| crystal | case | theory | remark | minimum adsorbate–surface Si–Pt distance [Å] | minimum adsorbate–surface H–Pt distance [Å] | adsorbate C–H bond length [Å] | adsorbate C–Si bond length [Å] | maximum Si–H bond distance in the adsorbate [Å] |
|---|---|---|---|---|---|---|---|---|
| SiH₂CH₃/PtSi(011) (b < a < c setting, Si-terminated) with 17.7 Pt/nm² preadsorbed | slab cell with a surface area of 1.58 nm² | rev-vdW-DF2 | an adsorbed state may be short-lived | 2.39 | 1.79 | 1.10 | 1.88 | 1.72 |